DFT results

BaTaO3 in Pm-3m was studied in DFT (PBEsol), where its average DOS within approximately ±0.4 eV of the Fermi level equals 0.228 states/eV per atom, its Voigt–Reuss–Hill shear modulus equals 97.06 GPa, its polycrystalline Young's modulus (Hill) equals 250.2 GPa, its elastic stiffness c11 equals 386.6 GPa, its elastic stiffness c12 equals 102.5 GPa and its elastic stiffness c44 equals 74.90 GPa.
Within DFT (PBEsol), intermetallic CoPt3Ni2 (010) in C2/m, no. 12 (8.0 Å thin film) is found to have a surface energy of 2.47 J/m².
Within DFT (LDA), V_F^{×} in manganese fluoride MnF2 in Pbcn, no. 60 (supercell of 24 atoms) is found to have a net magnetic moment of the simulation cell (spin only) of 0.969 μB and a highest spin magnetic moment among all atomic sites of 5.175 μB.
Within HISS, a (110) film of Ti4AlSb (about 10 Å thick (on the ordered crystal's own axes), with Ta for the outermost Ti) is found to have an average DOS within approximately ±0.2 eV of the Fermi level of 0.729 states/eV per atom.
The (010) surface of Y6Rh5Cu in Cmmm (14.3 Å film) was studied in DFT (PBEsol), where its WF equals 3.46 eV.
Within MS-B86bl, Sr2MgGa3Sn4 in P-4m2 is found to have an average DOS within approximately ±0.4 eV of the Fermi level of 0.375 states/eV per atom.
Within PBEsol+D3(BJ), V_Al^{×} (site 1 of 4) in Al7 As4 Sb3 in Imm2, no. 44 (supercell of 28 atoms) (remark: doubtful) is found to have a net magnetic moment of the simulation cell (spin only) of 0.267 μB and a highest spin magnetic moment among all atomic sites of 0.040 μB.
Mo_Fe in manganese iron silicide MnFe3Si4 in R3, no. 146 (1 out of 12) was studied in MACE-MPA-0 (machine-learned potential), where its ΔE_sub equals 0.73 eV.
Within hybrid DFT (HSE06), ordered GaAs0.6Sb0.4 in I-4m2, no. 119 is found to have a computed E_gap of 0.69 eV. Experiment gives GaAs0.6Sb0.4 (alloy, F-43m) a band gap of 0.95 eV (298 K, E0 transition; flash-evaporated films and bulk samples, optical measurement).
Within hybrid DFT (HSE06), V_La^{×} in lanthanum tantalum oxide La6TaO12 in R-3, no. 148 (supercell of 38 atoms) is found to have an average DOS within approximately ±0.4 eV of the Fermi level of 0.679 states/eV per atom.
Within DFT (PBEsol), the zirconium aluminum silicide Zr2AlSi2 in C2/c, no. 15 is found to have a bulk modulus B_0 of 141 GPa.
Within DFT (r2SCAN), the osmium ruthenium iron phosphide OsRuFe2P4 in Pm, no. 6 is found to have a ρ_calc of 8.840 g/cc, a mean NN distance of 2.228 Å, a unit-cell parameter a of 5.350 Å, a cell length b of 3.095 Å, a length of lattice vector c of 5.978 Å and a cell angle beta (conventional cell) of 90.25 degrees.
Within DFT (PBEsol), intermetallic Ba2Pt2Al (10-10) in R-3m, no. 166 (5.0 Å thin film) is found to have a mean NN distance of 2.697 Å and a min. internuclear distance of 2.426 Å.
Bi_Se (site 1 of 3) in Cd1 Hg4 Se3 Te2 in C2, no. 5 (1 out of 9) was studied in hybrid DFT (HSE06) (remark: doubtful: it includes the strain energy of another functional's geometry), where its ΔE_sub equals 1.79 eV.
Within PET-OMAD-S (machine-learned potential), intermetallic Rb4CaCdSn2 in C2/m, no. 12 is found to have a transverse elastic wave velocity in the polycrystal of 1.304 km/s and a Debye temperature from elastic constants of 123.1 K.
The (100) surface of Rh2Pd in I4/mmm (6.7 Å film) was studied in r2SCAN+SOC, where its surface energy equals 2.31 J/m².